With GGA-PBEsol, we obtain for the neutral V_Al defect in BaAl2Si2 [I4/mmm] (25-site supercell) a DOS within ~0.4 eV of EF of 0.376 states/eV per atom.